Simulation summary

InRh$_2$Ce in Fm$\bar{3}$m, (1 1 0) surface by DFT (PBE) → electron work function 3.3 eV
Mo$_5$N$_6$ in P6$_3$/mcm, (10$\bar{1}$3) surface by DFT (r2SCAN) → specific surface energy 2.0 J m-2
SnTi$_2$C MAX phase, (0001) surface by PET-MAD (on structures that it relaxed, not DFT) → E$_a$(H$_2$(g) dissociative adsorption, MLIP//MLIP) 0.00 eV
B2 OsZr, (2 1 1) surface by DFT (PBE) → electron work function 3.5 eV
Ir$_2$LaAs$_2$ in P4/nmm, (1 0 0) surface by learned potential, on a structure that it relaxed and DFT didn't → MLIP adsorption energy of N (MLIP-relaxed structure, no DFT relaxation) -0.16 eV, MLIP adsorption energy of O (MLIP-relaxed structure, no DFT relaxation) -0.90 eV, E$_{ads}$(N) − E$_{ads}$(O) from an MLIP (MLIP-relaxed structure, no DFT relaxation) 0.73 eV
Ag$_2$ICl in R$\bar{3}$m by r2SCAN+rVV10 → V/N 24 Å^3/atom
IrZn2Ga in F-43m by DFT (PBE) → calculated density 11.26 g/cm^3, E$_{compound}$ − E$_{competing}$ phases 207 meV atom⁻¹, cohesive energy 3.14 eV/atom, electronic density of states at the Fermi level N(E$_F$) 0.37 per eV per atom
0.8 µm of In2AsP, doped to 1e15 cm⁻³ by DFT (PBEsol) → excess energy over the binary phases 5.9 meV atom⁻¹
AgSbP$_{14}$ in Pnma by DFT (r2SCAN) → calculated VBM–CBM gap 1.4 eV
crystal of MoTe$_2$ grown at anion share 0.1 and a temperature of 675 °C, with niobium doping of 10^19.4 per cm³ by VASP (PBEsol with hybrid band edges) (remark: in holes, at the solubility limit) → log₁₀(doping limit/cm⁻³) 20.70
Tl2OBr2Cl2 in I4/mmm by r2SCAN+rVV10 → calculated density 5.65 g/cm^3, cohesive energy 2.44 eV/atom
NC–Si(NH)–O–Si–H dimers at +1.5% strain by DFT (PBE) → steric and strain contribution to the energy 0.98 eV per dimer, ionization energy E$_I$ 6.69 eV